Calculated properties

ωB97M-V/SMD//B3LYP-D4 with no outer waters run on [BaF(OH)(H2O)4] species in an aqueous medium, roughly pentagonal pyramidal, singlet finished: intrinsic atomic orbital charge on Ba = 1.88 e, intrinsic atomic orbital charge on the F ligand = -0.97 e, mean intrinsic atomic orbital charge per water ligand = -0.05 e, intrinsic atomic orbital charge on the hydroxide ligand = -0.72 e, intrinsic atomic orbital charge on the most positive H = 0.426 e
HSE06 run on 4H-SiC, Cl replacing C next to Ti replacing Si (Cl_C–Ti_Si), 4H polytype, charge +1, spin 1, on the quasi-cubic site of C and the quasi-cubic site of Si, about Cs symmetry, nucleus: Si with 4 C at 1.89 to 1.90 Å and 1 Si at 2.62 Å, 5.75 Å from the atom with the most spin, mean of 2 alike (remark: the ground state is unsure; the isotropic part lacks core polarization) finished: principal ²⁹Si hyperfine value (smallest in size) = -7.62 MHz, principal ²⁹Si hyperfine value (middle in size) = -7.85 MHz, principal ²⁹Si hyperfine value (largest in size) = -10.3 MHz